Relaxed structures from a DFT study of interstitial Zn at the Ga core of the Frank partial of vacancy type in GaAs (F-43m)

They can include metastable forms and reference structures, such as a clean host or a free molecule. Learned potentials proposed many of the starting structures, and made any amorphous part.

The defect in the dipole's cell (As308Ga308Zn), relaxed in r2SCAN:
617
Lattice="21.3215 -21.2769 -1.8854 20.0624 21.2769 1.9412 0 0 16.0337" pbc="T T T"
Ga 26.331 -1.224 -0.059
Ga 26.288 -11.04 0.033
As 26.29 -8.583 0.041
Ga 28.542 -7.623 0.01
As 33.075 -7.466 0.028
Ga 7.861 -6.635 0.042
As 28.515 -5.214 0.037
Ga 23.996 -4.538 0.045
As 7.911 -4.166 0.032
Ga 30.563 -3.895 0.042
As 35.289 -3.737 0.043
Ga 10.275 -3.613 -0.029
Ga 3.351 -2.954 0.03
As 24.073 -2.104 0.049
As 3.496 -0.469 0.043
As 37.718 -0.353 0.041
As 19.107 -18.338 0.086
Ga 21.493 -17.576 0.091
As 21.583 -15.114 0.072
Ga 23.94 -14.335 0.062
Ga 16.948 -14.093 0.074
As 23.968 -11.873 0.054
As 17 -11.629 0.07
Ga 19.346 -10.944 0.067
Ga 12.426 -10.396 0.074
As 19.376 -8.496 0.067
As 12.442 -7.942 0.089
Ga 21.697 -7.752 0.059
Ga 14.81 -7.386 0.062
Ga 35.276 -6.267 0.051
As 21.698 -5.307 0.062
As 14.842 -4.955 0.066
Ga 17.187 -4.326 0.076
Ga 37.645 -2.849 0.052
As 17.235 -1.909 0.103
Ga 19.545 -1.17 0.09
Ga 12.7 -0.593 0.102
Ga 14.958 2.111 0.224
As 12.601 1.737 0.878
Ga 9.473 7.564 1.792
As 7.358 6.184 1.943
As 14.098 7.642 1.925
As 9.533 10.023 1.883
Ga 11.688 11.321 1.913
Ga 27.458 -14.289 2.039
As 27.471 -11.786 2.046
Ga 29.685 -10.627 2.023
As 29.756 -8.162 2.04
Ga 25.139 -7.781 2.049
Ga 31.896 -6.814 2.038
Ga 27.365 -4.438 2.028
As 31.913 -4.292 2.03
As 4.503 -3.833 2.032
Ga 6.891 -3.163 2.035
Ga 34.073 -2.935 2.039
As 27.517 -2.008 1.982
As 7.17 -0.65 2.025
As 34.092 -0.303 2.026
Ga 4.811 0.32 2.022
Ga 38.952 0.459 2.048
Ga 31.932 1.021 1.983
Ga 25.302 1.943 2.037
As 4.968 2.821 2.011
As 32.166 3.503 1.989
Ga 7.375 3.608 2.021
Ga 34.552 4.046 2.01
As 25.304 4.353 2.022
As 18.538 4.524 2.05
Ga 27.648 4.923 2.012
Ga 20.826 5.304 2.032
As 34.654 6.531 2.006
As 27.723 7.359 1.997
As 20.845 7.744 1.995
Ga 30.097 7.878 1.993
Ga 23.159 8.481 1.997
Ga 16.339 8.58 1.966
As 30.119 10.332 1.992
As 23.186 10.925 1.981
As 16.309 11.022 1.951
Ga 25.524 11.608 1.984
Ga 18.613 11.865 1.965
As 25.559 14.055 1.976
As 18.637 14.322 1.955
Ga 20.976 15.106 1.965
As 21.043 17.566 1.958
As 22.679 -18.404 2.101
Ga 17.941 -17.484 2.088
As 25.117 -15.145 2.069
As 18.063 -15.005 2.078
Ga 20.424 -14.275 2.077
As 20.476 -11.813 2.07
As 13.546 -11.325 2.068
Ga 22.811 -11.048 2.061
Ga 15.899 -10.707 2.073
As 22.831 -8.593 2.061
As 15.921 -8.259 2.077
As 8.955 -7.561 2.053
Ga 18.269 -7.617 2.073
Ga 11.305 -6.958 2.064
As 25.112 -5.337 2.052
As 18.292 -5.182 2.079
As 11.32 -4.475 2.072
Ga 20.606 -4.45 2.072
Ga 13.729 -4.112 2.072
As 20.689 -2.014 2.077
As 13.702 -1.717 2.083
Ga 22.998 -1.249 2.076
Ga 16.079 -1.076 2.095
As 22.99 1.179 2.053
As 16.258 1.314 2.102
Ga 18.524 2.094 2.073
Ga 13.996 5.251 2.131
As 11.571 4.739 2.539
Zn 29.621 -1.625 3.037
As 12.746 1.498 3.393
As 10.85 6.876 3.666
Ga 12.901 8.264 3.905
As 12.898 10.694 3.919
As 15.15 14.245 3.943
As 17.501 17.6 3.948
As 19.969 20.879 3.947
As 12.446 -7.929 4.045
Ga 28.522 -7.554 4.037
As 33.086 -7.502 4.031
Ga 30.551 -3.861 4.003
As 35.277 -3.739 4.05
Ga 3.351 -2.957 4.028
As 3.5 -0.473 4.001
Ga 1.162 0.4 3.995
As 30.56 0.54 3.981
Ga 35.365 0.524 4.037
As 26.393 1.122 4.048
Ga 15.043 2.109 4.036
As 8.553 2.615 4.048
As 35.62 3.059 4.022
Ga 3.748 3.654 3.997
As 28.741 4.106 4.032
As 21.917 4.452 4.042
Ga 31.121 4.509 4.004
Ga 24.225 5.188 4.043
As 31.207 6.96 4
Ga 33.575 7.494 4.012
As 24.272 7.62 3.999
As 17.44 7.779 3.99
Ga 26.609 8.28 3.979
Ga 19.735 8.586 4
As 26.639 10.713 3.982
As 19.748 11.035 3.976
Ga 29.012 11.257 3.995
Ga 15.132 11.766 3.953
Ga 22.074 11.798 3.983
As 22.118 14.255 3.972
Ga 24.471 14.971 3.982
Ga 17.466 15.13 3.956
Ga 19.87 18.402 3.957
As 19.108 -18.339 4.097
Ga 21.495 -17.578 4.105
As 21.582 -15.115 4.085
Ga 23.938 -14.336 4.077
Ga 16.956 -14.086 4.08
As 23.964 -11.87 4.068
As 17.006 -11.625 4.075
Ga 26.278 -11.03 4.052
Ga 19.351 -10.94 4.075
Ga 12.434 -10.382 4.057
As 26.289 -8.566 4.057
As 19.381 -8.492 4.075
Ga 21.704 -7.75 4.069
Ga 14.811 -7.364 4.087
Ga 7.854 -6.632 4.058
Ga 35.274 -6.273 4.056
As 21.709 -5.306 4.074
As 28.484 -5.143 4.057
As 14.836 -4.928 4.099
Ga 24.007 -4.533 4.069
Ga 17.188 -4.321 4.085
As 7.897 -4.159 4.064
Ga 37.636 -2.848 4.063
As 24.108 -2.103 4.085
As 17.248 -1.904 4.078
Ga 26.396 -1.265 4.09
Ga 19.564 -1.166 4.073
Ga 12.705 -0.786 4.141
As 37.711 -0.35 4.05
As 19.565 1.265 4.101
Ga 21.867 2.017 4.061
As 15.172 4.5 4.093
Ga 17.433 5.346 4.051
Ga 10.265 -3.638 4.179
Ga 8.245 0.114 4.15
Ga 11.028 3.089 4.256
As 10.349 -1.22 4.819
Ga 28.598 1.813 4.798
Ga 30.521 -1.694 5.347
Ga 9.559 7.322 5.79
As 9.596 9.869 5.838
As 7.346 6.146 5.905
As 13.996 7.517 5.941
Ga 11.693 11.284 5.919
As 27.484 -11.807 6.043
Ga 29.708 -10.676 5.963
As 29.759 -8.202 6.014
Ga 31.897 -6.869 6.034
As 31.889 -4.382 6.042
As 4.466 -3.847 6.041
As 34.114 -0.33 6.037
Ga 4.663 0.341 6.031
Ga 31.978 1.009 6.035
Ga 25.233 1.902 6.048
As 4.95 2.823 6.001
As 32.179 3.512 6.004
Ga 7.374 3.6 6.02
Ga 34.555 4.064 6.023
As 25.347 4.335 6.027
Ga 27.672 5.067 6.009
Ga 20.811 5.292 6.046
As 34.662 6.543 6.02
As 27.709 7.464 6.002
As 20.858 7.735 6
Ga 30.103 7.896 6.005
Ga 16.25 8.513 5.983
Ga 23.169 8.481 6.001
As 30.13 10.347 6.002
As 23.187 10.923 5.988
As 16.283 10.977 5.964
Ga 25.53 11.587 5.993
Ga 18.591 11.843 5.976
As 25.559 14.041 5.988
As 18.626 14.307 5.963
Ga 20.968 15.097 5.971
As 21.041 17.56 5.962
As 22.691 -18.404 6.113
Ga 17.937 -17.482 6.097
As 25.135 -15.147 6.078
As 18.062 -15.001 6.087
Ga 20.421 -14.271 6.087
Ga 27.491 -14.312 6.052
As 20.478 -11.808 6.08
As 13.537 -11.301 6.076
Ga 22.812 -11.038 6.073
Ga 15.899 -10.719 6.08
As 22.839 -8.581 6.073
As 15.924 -8.276 6.08
Ga 25.147 -7.76 6.064
As 8.969 -7.567 6.059
Ga 18.268 -7.621 6.081
Ga 11.354 -7.086 6.077
As 25.142 -5.311 6.073
As 18.289 -5.188 6.086
As 11.407 -4.659 6.086
Ga 20.602 -4.455 6.08
Ga 27.391 -4.37 6.086
Ga 13.742 -4.007 6.106
Ga 6.833 -3.164 6.064
Ga 34.045 -2.978 6.053
As 20.664 -2.022 6.087
As 27.697 -1.958 6.098
As 13.854 -1.564 6.148
Ga 22.98 -1.263 6.092
Ga 16.204 -1.033 6.096
As 6.921 -0.634 6.086
Ga 38.961 0.457 6.056
As 22.949 1.166 6.063
As 16.059 1.369 6.141
Ga 18.391 2.109 6.088
As 18.51 4.535 6.075
Ga 13.899 5.07 6.078
As 12.108 3.428 6.389
As 10.379 -1.183 7.345
Ga 28.597 1.843 7.274
Ga 29.947 -1.652 7.721
As 10.705 6.857 7.847
Ga 12.833 8.191 7.939
As 12.877 10.651 7.936
Ga 28.54 -7.601 8.04
As 7.912 -4.166 8.049
Ga 10.275 -3.613 7.987
Ga 3.351 -2.954 8.046
Ga 8.331 0.21 7.965
Ga 1.16 0.401 8.034
As 30.579 0.624 8.042
As 26.4 1.146 8.05
As 8.584 2.822 8.048
As 35.618 3.058 8.029
Ga 3.768 3.654 8.006
As 28.739 4.141 7.998
As 21.924 4.451 8.044
Ga 31.126 4.516 8.01
Ga 24.229 5.189 8.013
As 31.21 6.967 8.013
Ga 33.574 7.513 8.02
As 24.27 7.621 8.011
As 17.447 7.778 7.984
Ga 26.608 8.275 8.026
Ga 19.741 8.584 7.993
As 26.636 10.709 8.008
As 19.748 11.031 7.981
Ga 29.007 11.255 8.006
Ga 15.11 11.752 7.958
Ga 22.072 11.793 7.988
As 15.141 14.24 7.952
As 22.109 14.248 7.979
Ga 24.457 14.96 7.986
Ga 17.461 15.127 7.963
As 17.502 17.6 7.954
Ga 19.876 18.404 7.964
As 19.994 20.882 7.955
As 19.106 -18.338 8.102
Ga 21.493 -17.575 8.108
As 21.583 -15.113 8.09
Ga 23.941 -14.334 8.079
Ga 16.952 -14.087 8.091
As 23.97 -11.87 8.072
As 17.004 -11.624 8.087
Ga 26.289 -11.035 8.053
Ga 19.349 -10.94 8.084
Ga 12.427 -10.394 8.093
As 26.293 -8.576 8.062
As 19.381 -8.491 8.085
As 12.443 -7.94 8.107
Ga 21.703 -7.745 8.078
As 33.08 -7.488 8.056
Ga 14.812 -7.384 8.079
Ga 7.861 -6.635 8.059
Ga 35.271 -6.272 8.069
As 21.711 -5.301 8.083
As 28.497 -5.19 8.079
As 14.844 -4.954 8.083
Ga 24.009 -4.521 8.079
Ga 17.19 -4.325 8.091
Ga 30.577 -3.936 8.093
As 35.275 -3.739 8.064
Ga 37.634 -2.848 8.067
As 24.124 -2.09 8.098
As 17.242 -1.908 8.115
Ga 19.555 -1.171 8.097
Ga 26.418 -1.239 8.071
Ga 12.7 -0.592 8.116
As 3.495 -0.469 8.059
As 37.707 -0.351 8.059
Ga 35.357 0.521 8.05
As 19.569 1.26 8.062
Ga 21.868 2.016 8.065
As 15.113 4.517 8.121
Ga 17.388 5.348 8.083
Ga 14.957 2.115 8.239
Ga 10.73 4.352 8.164
As 12.601 1.738 8.893
Ga 9.473 7.564 9.806
As 14.095 7.648 9.944
As 9.531 10.021 9.896
Ga 11.693 11.307 9.938
Ga 29.687 -10.629 10.037
As 4.502 -3.833 10.048
As 7.17 -0.65 10.041
Ga 4.812 0.32 10.038
As 4.968 2.821 10.028
As 32.172 3.521 10.03
Ga 7.375 3.608 10.037
Ga 34.555 4.056 10.033
As 25.301 4.363 10.04
Ga 27.645 4.933 10.027
Ga 20.826 5.305 10.045
As 7.358 6.183 9.959
As 34.658 6.538 10.025
As 27.723 7.366 10.016
As 20.845 7.744 10.01
Ga 30.098 7.881 10.02
Ga 23.159 8.482 10.011
Ga 16.338 8.58 9.982
As 30.12 10.335 10.013
As 23.186 10.925 9.997
As 16.307 11.023 9.968
Ga 25.525 11.607 10.002
Ga 18.612 11.865 9.981
As 25.56 14.055 9.993
As 18.635 14.322 9.971
Ga 20.975 15.105 9.981
As 21.042 17.565 9.974
As 22.68 -18.404 10.117
Ga 17.94 -17.485 10.106
As 25.117 -15.146 10.086
As 18.063 -15.006 10.095
Ga 20.424 -14.274 10.095
Ga 27.459 -14.29 10.055
As 20.478 -11.811 10.087
As 27.473 -11.788 10.063
As 13.544 -11.328 10.086
Ga 22.813 -11.043 10.078
Ga 15.897 -10.71 10.091
As 22.837 -8.587 10.079
As 15.92 -8.261 10.094
As 29.762 -8.168 10.057
Ga 25.145 -7.767 10.07
As 8.954 -7.559 10.071
Ga 18.267 -7.619 10.089
Ga 11.304 -6.957 10.081
Ga 31.905 -6.818 10.064
As 25.136 -5.319 10.08
As 18.291 -5.183 10.096
As 11.32 -4.474 10.089
Ga 20.604 -4.45 10.088
Ga 27.388 -4.385 10.096
As 31.912 -4.313 10.084
Ga 13.728 -4.111 10.088
Ga 6.891 -3.162 10.051
Ga 34.057 -2.943 10.066
As 20.678 -2.014 10.093
As 27.64 -1.963 10.128
As 13.701 -1.717 10.097
Ga 22.984 -1.248 10.089
Ga 16.078 -1.075 10.104
As 34.072 -0.299 10.051
Ga 38.951 0.458 10.062
Ga 31.911 1.048 10.057
As 22.988 1.181 10.073
As 16.257 1.315 10.115
Ga 25.298 1.955 10.059
Ga 18.524 2.095 10.085
As 18.538 4.524 10.064
Ga 13.996 5.255 10.148
As 11.571 4.741 10.556
As 12.746 1.499 11.408
As 10.849 6.877 11.682
Ga 29.556 -1.695 11.788
Ga 12.901 8.265 11.929
As 12.898 10.694 11.949
Ga 3.352 -2.957 12.044
Ga 26.309 -1.253 12.043
As 3.501 -0.473 12.017
Ga 1.163 0.399 12.01
As 30.532 0.504 12.017
Ga 35.368 0.519 12.043
As 35.622 3.053 12.039
Ga 3.748 3.654 12.013
As 28.732 4.113 12.048
Ga 31.117 4.497 12.043
As 31.206 6.952 12.028
Ga 33.572 7.49 12.032
As 24.27 7.627 12.016
As 17.439 7.778 12.006
Ga 26.609 8.28 12
Ga 19.735 8.586 12.016
As 26.639 10.714 12
As 19.748 11.035 11.992
Ga 29.011 11.26 12.014
Ga 15.132 11.766 11.971
Ga 22.074 11.797 11.999
As 15.149 14.245 11.961
As 22.118 14.254 11.988
Ga 24.471 14.971 11.998
Ga 17.465 15.129 11.972
As 17.499 17.6 11.961
Ga 19.869 18.401 11.972
As 19.968 20.879 11.963
As 19.11 -18.34 12.113
Ga 21.496 -17.579 12.122
As 21.581 -15.116 12.102
Ga 23.937 -14.339 12.094
Ga 16.943 -14.102 12.096
As 23.961 -11.875 12.085
As 16.998 -11.638 12.092
Ga 26.275 -11.038 12.068
Ga 19.344 -10.948 12.092
Ga 12.432 -10.385 12.075
As 26.283 -8.579 12.073
As 19.375 -8.5 12.092
As 12.444 -7.931 12.062
Ga 21.697 -7.755 12.085
Ga 28.518 -7.585 12.055
As 33.086 -7.488 12.066
Ga 14.809 -7.366 12.104
Ga 7.854 -6.63 12.075
Ga 35.278 -6.269 12.075
As 21.7 -5.312 12.092
As 28.512 -5.189 12.082
As 14.833 -4.93 12.115
Ga 23.997 -4.541 12.084
Ga 17.183 -4.323 12.1
As 7.896 -4.158 12.08
Ga 30.559 -3.861 12.072
As 35.286 -3.738 12.067
Ga 37.641 -2.848 12.078
As 24.05 -2.109 12.118
As 17.235 -1.905 12.091
Ga 19.545 -1.163 12.082
As 37.715 -0.351 12.066
As 26.378 1.134 12.074
As 19.559 1.267 12.116
Ga 21.859 2.022 12.074
Ga 15.043 2.109 12.051
As 8.553 2.615 12.065
As 15.172 4.501 12.109
As 21.913 4.456 12.057
Ga 24.219 5.198 12.057
Ga 17.433 5.345 12.067
Ga 10.264 -3.637 12.195
Ga 12.706 -0.786 12.157
Ga 8.245 0.114 12.167
Ga 11.028 3.09 12.272
As 10.349 -1.219 12.836
Ga 28.601 1.816 12.791
Ga 9.559 7.321 13.807
As 7.347 6.146 13.921
As 9.599 9.868 13.853
Ga 11.69 11.293 13.949
Ga 29.718 -10.677 13.98
As 29.778 -8.2 14.027
As 27.725 -1.952 14.047
Ga 4.663 0.341 14.047
Ga 31.936 0.877 14.017
As 4.95 2.823 14.017
As 32.154 3.419 14.022
Ga 7.374 3.6 14.037
Ga 34.527 4.028 14.038
As 25.337 4.349 14.044
Ga 27.668 5.06 14.031
As 34.647 6.516 14.037
As 13.997 7.514 13.962
As 27.708 7.459 14.022
As 20.857 7.736 14.017
Ga 30.101 7.896 14.024
Ga 16.251 8.512 14.001
Ga 23.168 8.483 14.02
As 30.127 10.347 14.02
As 23.187 10.924 14.006
As 16.284 10.976 13.981
Ga 25.53 11.588 14.011
Ga 18.592 11.843 13.992
As 25.559 14.041 14.005
As 18.626 14.306 13.979
Ga 20.968 15.097 13.988
As 21.041 17.56 13.977
As 22.691 -18.404 14.13
Ga 17.938 -17.484 14.112
As 25.136 -15.147 14.094
As 18.059 -15.005 14.104
Ga 20.42 -14.273 14.103
Ga 27.493 -14.312 14.069
As 20.476 -11.81 14.097
As 27.488 -11.806 14.059
As 13.533 -11.309 14.092
Ga 22.81 -11.04 14.089
Ga 15.894 -10.725 14.096
As 22.837 -8.583 14.089
As 15.919 -8.282 14.096
Ga 25.146 -7.761 14.078
As 8.968 -7.566 14.076
Ga 18.262 -7.626 14.097
Ga 11.354 -7.086 14.094
Ga 31.894 -6.795 14.052
As 25.147 -5.311 14.083
As 18.28 -5.193 14.101
As 11.406 -4.659 14.103
Ga 20.59 -4.459 14.093
Ga 27.407 -4.383 14.081
As 31.896 -4.279 14.064
Ga 13.741 -4.008 14.122
As 4.466 -3.847 14.058
Ga 6.832 -3.163 14.082
Ga 34.073 -2.951 14.069
As 20.623 -2.024 14.102
Ga 22.921 -1.254 14.102
Ga 16.201 -1.033 14.114
As 6.921 -0.634 14.102
As 34.13 -0.333 14.053
Ga 38.966 0.456 14.07
As 22.936 1.173 14.079
Ga 25.216 1.922 14.06
Ga 18.388 2.109 14.105
As 18.509 4.535 14.092
Ga 13.901 5.067 14.096
Ga 20.809 5.294 14.064
As 13.851 -1.564 14.166
As 16.057 1.368 14.158
As 12.107 3.427 14.406
Ga 28.608 1.828 15.266
As 10.379 -1.183 15.363
Ga 29.592 -1.707 15.805
As 10.704 6.857 15.865
Ga 8.331 0.21 15.983
As 30.542 0.504 16.023
As 26.398 1.154 16.045
As 35.621 3.051 16.043
Ga 3.769 3.654 16.023
As 28.735 4.12 16.017
Ga 31.12 4.491 16.006
Ga 24.226 5.192 16.035
As 31.207 6.949 16.022
Ga 33.568 7.502 16.034
As 24.268 7.622 16.03
As 17.449 7.777 16.002
Ga 12.833 8.189 15.958
Ga 26.607 8.273 16.044
Ga 19.742 8.583 16.011
As 12.88 10.65 15.957
As 26.636 10.708 16.025
As 19.748 11.031 15.998
Ga 29.005 11.257 16.022
Ga 15.112 11.752 15.976
Ga 22.072 11.794 16.007
As 15.145 14.24 15.969
As 22.109 14.248 15.996
Ga 24.457 14.961 16.003
Ga 17.464 15.127 15.98
As 17.507 17.599 15.97
Ga 19.88 18.404 15.98
As 19.998 20.881 15.971
Ga 1.161 0.401 16.051
Ga 35.373 0.519 16.059
As 19.565 1.26 16.081
Ga 21.862 2.019 16.084
As 8.584 2.822 16.065
As 15.115 4.514 16.139
As 21.922 4.453 16.064
Ga 17.389 5.347 16.102
Ga 10.73 4.351 16.181
